compound, symmetry, method, shear modulus [GPa], Young's modulus [GPa]
Bi4SrTe4, P-3m1, r2SCAN+rVV10, 20, 51
Cu3Pt, I4132, r²SCAN, 52, 142
yttrium niobate (YNbO4), P2/c, r²SCAN, 70, 183
CuCo3Ge4, Pm, PBEsol, 74, 191
Cr7FeMn4N12, P4mm, r²SCAN, 162, 396
Sr2Ru2O7, Fd-3m, r²SCAN, 87, 222
FeV7B8, Pmm2, r²SCAN, 234, 548
GaCu2S3, Imm2, r²SCAN, 32, 85